## ordered YSi0.5Ge0.5 [Amm2, no. 38], superlattice period 3 + 3
DFT-r2SCAN results
mean interatomic distance between germanium and its 2 nearest neighbouring atoms: 2.654 Å